* cubic ordered AlSb0.125As0.875 in F-43m, No. 216, Ag_i, ordered alloy, under the most favorable growth conditions for the defect, Δμ_Ag = 0 eV relative to the elemental phase: r2SCAN with HSE06 band edges (remark: a lower state may be missing; the defect may not keep this charge in a larger cell; not checked against measurements) charge-state +2 formation energy (EF at the VB maximum) 1.48 eV
* rutile germanium(IV) oxide, K_i, at the chemical-potential limit giving the lowest formation energy, Δμ(K) = -2.24 eV (elemental reference): r2SCAN with HSE06 band edges + a hydrogenic model with r2SCAN's band mass (remark: a lower state may be missing; not checked against measurements) charge-state 0 formation energy (EF at the VB maximum) 10.48 eV
* monoclinic Al7BN8 in Cm, No. 8, W_B, ordered alloy, under the most favorable growth conditions for the defect, Δμ_W = 0 eV and Δμ_B = -1.72 eV relative to the elemental phases: r2SCAN with HSE06 band edges (remark: not converged with the cell's size; the host itself is unstable; the chemical potentials are unsure; not checked against measurements) charge-state -3 formation energy (EF at the VB maximum) 16.11 eV
* tetragonal ordered In0.5Al0.5P in P-4m2, No. 115, Ir_In, growth conditions chosen to minimise the dopant's formation energy, chemical potentials of -1.21 eV (Ir) and -0.12 eV (In) referenced to the elements: r2SCAN with HSE06 band edges (remark: an unsure finite-size correction; not checked against measurements) charge-state -3 formation energy (EF at the VB maximum) 9.10 eV
* paratellurite (tellurium(IV) oxide), C_i, at the chemical-potential limit giving the lowest formation energy, Δμ(C) = -0.92 eV (elemental reference): r2SCAN with HSE06 band edges (remark: a lower state may be missing; not checked against measurements) charge-state +3 formation energy (EF at the VB maximum) -3.33 eV, charge-state +2 formation energy (EF at the VB maximum) -1.59 eV, charge-state +1 formation energy (EF at the VB maximum) 1.33 eV
* cubic ordered Ga0.875Al0.125As in F-43m, No. 216, Zn_Al, ordered alloy, under the most favorable growth conditions for the defect, Δμ_Zn = -0.22 eV and Δμ_Al = -1.03 eV relative to the elemental phases: r2SCAN with HSE06 band edges (remark: not checked against measurements) charge-state -1 formation energy (EF at the VB maximum) 0.59 eV, formation energy with the Fermi level at midgap -0.16 eV
* cubic ordered Mg0.125Zn0.875Se in F-43m, No. 216, Al_i, ordered alloy, under the most favorable growth conditions for the defect, Δμ_Al = -0.07 eV relative to the elemental phase: r2SCAN with HSE06 band edges (remark: a lower state may be missing; the guest may have taken a host atom's site; not checked against measurements) charge-state +1 formation energy (EF at the VB maximum) 1.00 eV
* cubic ordered In0.25Al0.75As in P-43m, No. 215, Mo_i, ordered alloy, under the most favorable growth conditions for the defect, Δμ_Mo = -0.12 eV relative to the elemental phase: r2SCAN with HSE06 band edges (remark: a lower state may be missing; not checked against measurements) charge-state +2 formation energy (EF at the VB maximum) 1.92 eV, charge-state +1 formation energy (EF at the VB maximum) 2.42 eV, charge-state 0 formation energy (EF at the VB maximum) 3.48 eV, formation energy with the Fermi level at midgap 3.48 eV
* rock-salt lead monoselenide in Fm-3m, No. 225, Li_Pb, growth conditions chosen to minimise the dopant's formation energy, chemical potentials of -2.13 eV (Li) and -1.33 eV (Pb) referenced to the elements: r2SCAN+rVV10 with HSE06 band edges (remark: not checked against measurements) charge-state -1 formation energy (EF at the VB maximum) 0.28 eV, formation energy with the Fermi level at midgap -0.08 eV
* triclinic ordered GeSe0.75S0.25 in P-1, No. 2, O_i, ordered alloy, under the most favorable growth conditions for the defect, Δμ_O = -2.85 eV relative to the elemental phase: r2SCAN+rVV10 with HSE06 band edges (remark: a lower state may be missing; not checked against measurements) charge-state 0 formation energy (EF at the VB maximum) 1.36 eV, charge-state -1 formation energy (EF at the VB maximum) 2.61 eV, charge-state -2 formation energy (EF at the VB maximum) 3.24 eV, formation energy with the Fermi level at midgap 1.36 eV
* cubic ordered AlSb0.75As0.25 in P-43m, No. 215, Cr_Al, ordered alloy, under the most favorable growth conditions for the defect, Δμ_Cr = -0.13 eV and Δμ_Al = -0.31 eV relative to the elemental phases: r2SCAN+rVV10 with HSE06 band edges (remark: not checked against measurements) charge-state +1 formation energy (EF at the VB maximum) 1.20 eV, charge-state 0 formation energy (EF at the VB maximum) 1.42 eV, charge-state -1 formation energy (EF at the VB maximum) 2.38 eV, charge-state -2 formation energy (EF at the VB maximum) 3.92 eV, formation energy with the Fermi level at midgap 1.42 eV
* wurtzite cadmium monosulfide, Li_i, at the chemical-potential limit giving the lowest formation energy, Δμ(Li) = -1.48 eV (elemental reference): r2SCAN+rVV10 with HSE06 band edges (remark: a lower state may be missing; not checked against measurements) charge-state +1 formation energy (EF at the VB maximum) -1.19 eV, formation energy with the Fermi level at midgap -0.07 eV
* cubic ordered Ga0.25Al0.75P in P-43m, No. 215, Cd_Al, ordered alloy, chemical potentials referenced to the elemental phases: HSE06 (remark: not converged with the cell's size; not checked against measurements) charge-state 0 formation energy (EF at the VB maximum) 2.72 eV
* cubic ordered Mg0.75Cd0.25Te in P-43m, No. 215, P_Cd, ordered alloy, chemical potentials referenced to the elemental phases: HSE06 (remark: not checked against measurements) charge-state -2 formation energy (EF at the VB maximum) 7.12 eV, charge-state -3 formation energy (EF at the VB maximum) 9.67 eV
* zinc-blende CdTe in F-43m, Zn on Cd's site, in the growth that favours it most, with chemical potentials relative to the elements of -0.04 eV for Zn and 0 eV for Cd: r2SCAN+rVV10 with HSE06 band edges (remark: not checked against measurements) charge-state 0 formation energy (EF at the VB maximum) 0.08 eV, formation energy with the Fermi level at midgap 0.08 eV
* sphalerite zinc telluride, Se_Te, growth conditions chosen to minimise the dopant's formation energy, chemical potentials of -0.59 eV (Se) and 0 eV (Te) referenced to the elements: r2SCAN+rVV10 with HSE06 band edges (remark: not checked against measurements) charge-state 0 formation energy (EF at the VB maximum) 0.15 eV, formation energy with the Fermi level at midgap 0.15 eV
* rhombohedral Bi2Se3 in R-3m, Cr on Bi's site, in the growth that favours it most, with chemical potentials relative to the elements of -1.02 eV for Cr and 0 eV for Bi: r2SCAN+rVV10 with HSE06 band edges (remark: the defect may not keep this charge in a larger cell; not checked against measurements) charge-state -1 formation energy (EF at the VB maximum) 1.70 eV
* zinc-blende gallium monophosphide, K_Ga, growth conditions chosen to minimise the dopant's formation energy, chemical potentials of -0.75 eV (K) and -0.6 eV (Ga) referenced to the elements: r2SCAN with HSE06 band edges (remark: not converged with the cell's size; not checked against measurements) charge-state 0 formation energy (EF at the VB maximum) 4.36 eV, charge-state -1 formation energy (EF at the VB maximum) 5.16 eV, charge-state -2 formation energy (EF at the VB maximum) 6.46 eV, formation energy with the Fermi level at midgap 4.03 eV
* tetragonal ordered Mg0.5Zn0.5Se in P-4m2, No. 115, Bi_Zn, ordered alloy, under the most favorable growth conditions for the defect, Δμ_Bi = 0 eV and Δμ_Zn = -0.93 eV relative to the elemental phases: r2SCAN+rVV10 with HSE06 band edges + a polaron self-interaction correction (remark: not checked against measurements) charge-state 0 formation energy (EF at the VB maximum) 1.50 eV
* PbZrO3 in Pbam, Li on Pb's site, on the 4g site with 4 O neighbours at a mean 2.50 Å, in the growth that favours it most, with chemical potentials relative to the elements of -2.71 eV for Li and -1.39 eV for Pb: r2SCAN with HSE06 band edges (remark: not checked against measurements) charge-state +1 formation energy (EF at the VB maximum) 1.12 eV, charge-state -1 formation energy (EF at the VB maximum) 2.05 eV, formation energy with the Fermi level at midgap 0.12 eV
* rhombohedral lanthanum aluminium oxide, Ru_La, μi = μi(pure element) for every species: HSE06 (remark: a hybrid suits this metal reservoir poorly; not checked against measurements) charge-state -2 formation energy (EF at the VB maximum) 15.96 eV, charge-state -3 formation energy (EF at the VB maximum) 21.10 eV
* cubic ordered In0.25Al0.75P in P-43m, No. 215, Pt_i, ordered alloy, under the most favorable growth conditions for the defect, Δμ_Pt = -1.34 eV relative to the elemental phase: r2SCAN with HSE06 band edges (remark: a lower state may be missing; not checked against measurements) charge-state +2 formation energy (EF at the VB maximum) 1.86 eV, charge-state +1 formation energy (EF at the VB maximum) 2.02 eV, charge-state 0 formation energy (EF at the VB maximum) 2.71 eV, charge-state -1 formation energy (EF at the VB maximum) 5.28 eV, charge-state -2 formation energy (EF at the VB maximum) 7.85 eV, formation energy with the Fermi level at midgap 2.71 eV
* cristobalite-like germanium(IV) selenide in I-42d, No. 122, Mo_i, at the chemical-potential limit giving the lowest formation energy, Δμ(Mo) = -1.42 eV (elemental reference): r2SCAN+rVV10 with HSE06 band edges (remark: a lower state may be missing; an unsure finite-size correction; not checked against measurements) charge-state +3 formation energy (EF at the VB maximum) 0.69 eV
* rhombohedral Bi3SbTe6 in R-3m, No. 166, I_Te, ordered alloy structure, 3a position with 6 bonds to Bi averaging 3.26 Å in the host, growth conditions minimizing the defect formation energy, μ − μ(element) = -1.06 eV for I and -0.22 eV for Te: r2SCAN+rVV10 with HSE06 band edges + a hydrogenic model with r2SCAN's band mass (remark: not checked against measurements) charge-state 0 formation energy (EF at the VB maximum) 1.10 eV
* zinc-blende ZnS in F-43m, interstitial Ti, in the growth that favours it most, with chemical potentials relative to the elements of -1.35 eV for Ti: r2SCAN with HSE06 band edges (remark: a lower state may be missing; the guest may have taken a host atom's site; not checked against measurements) charge-state 0 formation energy (EF at the VB maximum) 4.61 eV
* ferroelectric lithium metatantalate, Sc_Ta, growth conditions chosen to minimise the dopant's formation energy, chemical potentials of -8.01 eV (Sc) and -8.51 eV (Ta) referenced to the elements: r2SCAN with HSE06 band edges + a polaron self-interaction correction (remark: not checked against measurements) charge-state -1 formation energy (EF at the VB maximum) 4.76 eV
* magnesium aluminium oxide spinel in Fd-3m, No. 227, Sn_Al, growth conditions chosen to minimise the dopant's formation energy, chemical potentials of 0 eV (Sn) and -4.19 eV (Al) referenced to the elements: r2SCAN with HSE06 band edges (remark: an unsure finite-size correction; not checked against measurements) charge-state -3 formation energy (EF at the VB maximum) 22.86 eV
* antimonselite (diantimony triselenide), Rh_Sb, 4c site, 5 Se neighbors, mean distance 2.84 Å, chemical potentials giving the lowest formation energy: Δμ(Rh) = -1.31 eV, Δμ(Sb) = -0.48 eV (elemental references): r2SCAN+rVV10 with HSE06 band edges (remark: not checked against measurements) charge-state +2 formation energy (EF at the VB maximum) 0.64 eV, charge-state 0 formation energy (EF at the VB maximum) 1.16 eV, charge-state -1 formation energy (EF at the VB maximum) 2.34 eV, charge-state -2 formation energy (EF at the VB maximum) 3.63 eV, charge-state -3 formation energy (EF at the VB maximum) 5.26 eV, charge-state -4 formation energy (EF at the VB maximum) 5.79 eV
* rhombohedral dibismuth tritelluride, Zr_Bi, growth conditions chosen to minimise the dopant's formation energy, chemical potentials of -2.29 eV (Zr) and 0 eV (Bi) referenced to the elements: r2SCAN+rVV10 with HSE06 band edges (remark: not checked against measurements) charge-state +1 formation energy (EF at the VB maximum) -0.10 eV, formation energy with the Fermi level at midgap 0.32 eV
* orthorhombic diantimony trisulfide, Co_i, at the chemical-potential limit giving the lowest formation energy, Δμ(Co) = -0.69 eV (elemental reference): r2SCAN+rVV10 with HSE06 band edges (remark: a lower state may be missing; an unsure finite-size correction; not checked against measurements) charge-state -5 formation energy (EF at the VB maximum) 8.54 eV
* ordered Hf0.5Zr0.5O2 in P2_1, No. 4, Re_Zr, ordered alloy, under the most favorable growth conditions for the defect, Δμ_Re = 0 eV and Δμ_Zr = -6.31 eV relative to the elemental phases: r2SCAN with HSE06 band edges (remark: not checked against measurements) charge-state +3 formation energy (EF at the VB maximum) -5.17 eV, charge-state +2 formation energy (EF at the VB maximum) -3.54 eV, charge-state +1 formation energy (EF at the VB maximum) -1.65 eV, charge-state 0 formation energy (EF at the VB maximum) 1.43 eV, charge-state -1 formation energy (EF at the VB maximum) 5.65 eV, charge-state -2 formation energy (EF at the VB maximum) 10.29 eV